## adsorbate-free Co(0001) surface, ordered monolayer of the amine C10H6F17N (R-NH2 → RNH2*, R = 1H,1H,2H,2H-perfluorodecyl), molecular coverage 2.72 nm⁻², 1 per periodic cell
BEEF-vdW on rev-vdW-DF2 geometries results
remark: not checked against measurements; uncertain by about 0.2 μB
m_spin(coated FM slab) − m_spin(uncoated FM slab): -0.2 μB per molecule

## (O2)_i in a-InZnO (In:Zn = 2:1), at a site beside a void where it rests at charge 0 as a triplet O2 molecule, with O bonded to Zn at 2.45 Å, and O bonded to In at 2.59 Å, Fermi level at the conduction band minimum, against O2 gas
HSE06 (relaxed in HSE06) results
remark: a learned potential made the glass; not checked against measurements, and a related check on crystals missed; without dispersion; one site in one model; includes a lasting rearrangement of the glass
formation energy at charge -1: 1.09 eV

## amorphous Ga2O3 (a-Ga2O3), Ga atom (bonded to 5 O; to 6 O without the defect; 2.64 Å from the defect) at interstitial H (charge +1; as a hydroxyl; nearest metals Ga at 2.3 Å, Ga at 2.6 Å, Ga at 2.7 Å, Ga at 2.7 Å and Ga at 2.9 Å)
DFT (r2SCAN) results
remark: not checked against measurements; a learned potential made the glass; without the cell's charged background, about 0.2 eV higher per unit of positive charge; with the core hole its sign may differ
Ga 1s XPS binding energy shift (initial-state approximation) referenced to the mean of all Ga sites in the defect-free film: 0.17 eV
initial-state Ga 1s core-level shift (CLS) from the same atom's binding energy in the pristine structure: 0.35 eV

## the aqueous conversion of [Ge(C4H5O5)(OH)3] (tetrahedral, singlet, ligand bound by 1 alcohol O, protonated at carboxyl O ×2) to [Ge(C4H4O5)(OH)2(H2O)2] (octahedral, singlet, ligand bound by 1 alcohol O and 1 carboxyl O, protonated at carboxyl O), balanced by liquid water; ligand, in any protonation state: L-malate
PBE0-D3(BJ)/SMD//B3LYP-D4 with no outer waters results
remark: not checked against measurements
Gibbs energy change under standard-state conditions at 25 °C: 20.2 kJ mol⁻¹

## H-H bond scission in adsorbed H2 to give 2 H* on Ru(0001) precovered by 6.9 Cl nm⁻², in-plane cell area 1.02 nm²
rev-vdW-DF2 results
remark: this method missed its lab check on clean surfaces' barriers
activation barrier relative to the adsorbed reactant: 0.10 eV
activation energy of the reverse reaction from the separately adsorbed products: 0.63 eV

## the transition state in the aqueous cleavage of the Ge-H bond of GeH3-H by water (helped by NH3), 3 further explicit waters, etchant at 1 mol/L, direct path with no adduct; at this point: Ge-O forms, Ge-H breaks and H transfer
ωB97M-V/SMD//B3LYP-D4 results
Ge-H Wiberg bond order (bond to the leaving group): 0.34
intrinsic atomic orbital (IAO) charge on the Ge center: 0.66 e
leaving H atom charge (IAO): -0.28 e
WBI(Ge–O, forming): 0.48

## interstitial H near the Si3N4/Si(111) interface, amorphous Si3N4 layer, 0.6 Å away from interface 1, bonded to 1 nitrogen when the charge is +1 and to 1 silicon when it is -1
hybrid DFT (HSE06) results
remark: one site in one model; a metastable level; its rebonding leaves an atom further out short of a bond; this method missed its lab check; includes rebonding
optical (vertical) transition level ε_opt(0→-1) above the valence band edge of Si: 1.06 eV
Franck-Condon shift in the final state of the 0 → -1 charge transition: 0.44 eV
mass-weighted distortion ΔQ (0/-1): 2.5 amu^½ Å

## added carbon atom in amorphous Ru72B28, mean of the supercells, without zero-point correction
DFT (r2SCAN) results
remark: not checked against measurements; a site's energy may be too low, if the glass itself settled; a most stable site has a host atom moved to another place, and a lower one may have been missed; a learned potential made the glass
solution energy at the most stable site per atom, relative to diamond: 0.30 eV